formula  system  functional  remark  result
hydroxylated monoclinic ZrO2(-111) with 4.5 bridging OH nm⁻²  reaction O-H* + Hf(NMe2)4 → O-Hf(NMe2)3* + HNMe2 (Hf(NMe2)4 = tetrakis(dimethylamido)hafnium) at a full inhibitor layer of acetylacetone (enol) (bound by Hacac + OH* → C5H7O2* + H2O; 3.0 per nm²), 1.33 nm² supercell  optB88-vdW//r2SCAN+rVV10  not checked against measurements; the separated products may be too high  net reaction energy with reactants and products at infinite separation 0.96 eV
AlHCl2* dissociation to AlCl2* + H* at the (111) surface of iridium  -  optB88-vdW//rev-vdW-DF2  this method puts whole depositions too far uphill; a bond is so stretched that an adsorbate may be little more than its pieces  energy change of the surface reaction, each species adsorbed on its own 0.08 eV
a-HfO2 slab with 6.7 surface OH per nm²  reaction O-H* + Hf(NMe2)4 → O-Hf(NMe2)3* + HNMe2 (Hf(NMe2)4 = tetrakis(dimethylamido)hafnium) at a full inhibitor layer of ethanol (bound by EtOH + OH* → C2H5O* + H2O; 5.9 per nm²), less one molecule per cell,, 1.19 nm² supercell  HSE06-D3(BJ)//r2SCAN+rVV10  not checked against measurements; one patch of a glass that a learned potential made  adsorbed-product state energy with respect to the isolated reactants -0.36 eV
elementary step *CHCHCHC → *CCHCHC + *H on the Si/Ti-terminated (131) facet of TiSi2 (C54 structure, a < b < c)  -  r2SCAN+rVV10//rev-vdW-DF2  not checked against measurements  energy change of the surface reaction, each species adsorbed on its own 0.62 eV
otherwise clean Si0.5Ge0.5(001)-(2×1) coherently strained to Si (−2.0% strain)  reaction Cl* + H* → HCl(g) (recombinative desorption) at neighbouring atoms of two dimers in one row (Si-Cl and Ge-H), 2.36 nm² surface cell  RPBE//r2SCAN+rVV10  not checked against measurements; one random arrangement of the alloy  overall reaction energy, products separated 1.48 eV; pre-desorption reaction energy (to adsorbed products) 1.46 eV; E_des (product) 0.02 eV
the reaction ZnCl2* → ZnCl* + Cl* on Rh(111) precovered with 11.9 Zn per nm²  1.01 nm² cell  r2SCAN+rVV10//rev-vdW-DF2  this method puts whole depositions too far uphill; the surface itself rearranges; an adsorbed state may be short-lived; the layer rearranges into a higher form than its reference, and a lower one may exist; the slab's lower magnetic state isn't used  energy change of the surface reaction, each species adsorbed on its own 0.10 eV
scission of chemisorbed N(CH3)2 into adsorbed CH3NCH2 and adsorbed H on CsCl-type RuSi(110) with Ru/Si termination  -  optB88-vdW//rev-vdW-DF2  not checked against measurements  energy change of the surface reaction, each species adsorbed on its own 0.24 eV
reaction AlH2(Cp)* → AlH2* + (Cp)* on Al-terminated γ-TiAl(110)  -  optB88-vdW//rev-vdW-DF2  this method puts whole depositions too far uphill; a bond is so stretched that an adsorbate may be little more than its pieces  energy change of the surface reaction, each species adsorbed on its own 0.46 eV
LaF3(0001)  ligand transfer F* + Hacac → acac* + HF, which hands acac to a top La atom (originally bonded to 9 F), 1.33 nm² cell  HSE06-D3(BJ)//r2SCAN+rVV10  not checked against measurements; other bonds change too; the product has a lower form  reaction energy ΔE = E(separated products) − E(separated reactants) 0.32 eV; reaction energy of the product desorption step 0.87 eV
W(110) (clean surface)  reaction MoCl5 → MoCl4* + Cl* at a full inhibitor layer of butanethiol (bound by BuSH → C4H9* + S* + ½ H2; 2.7 per nm²), 1.48 nm² supercell  optB88-vdW//r2SCAN+rVV10  not checked against measurements; the inhibitors move aside, over an unknown barrier  adsorbed-product state energy with respect to the isolated reactants -4.56 eV
CH2-bridged OSG (SiCOH) with CH2 at 25% of the bridging sites (modeled as Si32C16O48H32)  reaction Si-O + NH3 → Si-NH2 + H-O of one molecule with one Si-O bond, site selected for a low-lying product state, Si–O distance 1.62 Å, first shell of 4 O for the attacked Si and 2 Si for the leaving O, Si–O–Si = 131°  r2SCAN+rVV10  this method missed its lab check on reaction energies; the glass is a bond-switching model  product-state energy with the free molecule plus empty glass as the zero of energy (negative = more stable) 0.15 eV
Si(100)-2×1 with the dangling bond of every dimer atom saturated by one F  etch step (*Si)2(*SiF)CF + F2(g) → (*Si)2CF2 + *SiF2 (F2 breaking the C-Si dimer bond; C in place of the reacting Si atom), 1.18 nm² surface cell  r2SCAN+rVV10  not checked against measurements  reaction energy from separated reactants to product -7.18 eV
AlCl3* → AlCl2* + Cl* on the Al-terminated Al3Ti(110) surface  -  r2SCAN+rVV10//rev-vdW-DF2  this method puts whole depositions too far uphill  energy change of the surface reaction, each species adsorbed on its own 0.23 eV
PFO* dissociation to PO* + F* at the (110) surface of molybdenum  -  r2SCAN+rVV10//rev-vdW-DF2  not checked against measurements  energy change of the surface reaction, each species adsorbed on its own -0.76 eV
C2H4* → CH2CH* + H* on the Al-terminated RuAl(100) surface  -  rev-vdW-DF2  not checked against measurements  energy change of the surface reaction, each species adsorbed on its own 0.57 eV
a-Al2O3 slab with 7.2 surface OH per nm²  reaction [C6H5S]* + Mo(CO)6 → [C6H5S]Mo(CO)5* + CO at a full inhibitor layer of benzenethiol (bound by PhSH + OH* → C6H5S* + H2O; 2.7 per nm²), 1.11 nm² supercell  HSE06-D3(BJ)//r2SCAN+rVV10  not checked against measurements; one patch of a glass that a learned potential made; the slab has a lower form  adsorbed-product state energy with respect to the isolated reactants -0.35 eV; net reaction energy with reactants and products at infinite separation -0.16 eV
reaction Mo(CH3NCH2)(N(CH3)2)3* → Mo(N(CH3)2)3* + CH3NCH2* on Mo/N-terminated β-Mo2N(001)  -  rev-vdW-DF2  this method puts whole depositions too far uphill  energy change of the surface reaction, each species adsorbed on its own -1.55 eV
AlH(CH3)2Cl(ads) → Al(CH3)2Cl(ads) + H(ads) on NiAl(110) with mixed Al/Ni termination  -  r2SCAN+rVV10//rev-vdW-DF2  this method puts whole depositions too far uphill  energy change of the surface reaction, each species adsorbed on its own -0.89 eV
reaction Nb(CH3)* → Nb* + CH3* on Si-terminated NbSi2(10-12)  -  rev-vdW-DF2  this method puts whole depositions too far uphill; the surface itself rearranges  energy change of the surface reaction, each species adsorbed on its own -0.11 eV
reaction CH2C* → CH2* + C* on N-terminated ε-TaN(10-11)  -  RPBE//rev-vdW-DF2  not checked against measurements  energy change of the surface reaction, each species adsorbed on its own 0.49 eV
SiBr* + H* → HBr* + Si* on tetragonal WSi2 (112), Si-terminated surface  -  rev-vdW-DF2  not checked against measurements  energy change of the surface reaction, each species adsorbed on its own 1.31 eV
clean (110) surface of InP  reaction Te (adatom) + P (top layer) → Te (top layer) + P (adatom) (an adatom's exchange into the top layer), 1.47 nm² surface cell  RPBE//r2SCAN+rVV10  not checked against measurements  reaction energy 0.51 eV; ΔE_rxn, product at the best site found 0.42 eV
the reaction SiH3F* → SiH3* + F* on Mo/Si-terminated tetragonal MoSi2(110)  -  rev-vdW-DF2  not checked against measurements  energy change of the surface reaction, each species adsorbed on its own 0.37 eV
the reaction Ni(cyclo[CCHCHCHCH])(CH2CHCH2)* → Ni(CH2CHCH2)* + cyclo[CCHCHCHCH]* on Si-terminated NiSi2(111)  -  rev-vdW-DF2  this method puts whole depositions too far uphill  energy change of the surface reaction, each species adsorbed on its own -0.55 eV